Calculations on SbVSe4 (space group P-6m2) ((0001) in-plane biaxial strain of -1%) with PBE+D3(BJ) yield a net magnetization of 0.15 μB per atom. Calculations on a 2D form of Cr2IBr5 (in-plane strain: -2%, biaxial) with GGA-PBEsol yield a net magnetization of 0.75 μB per atom.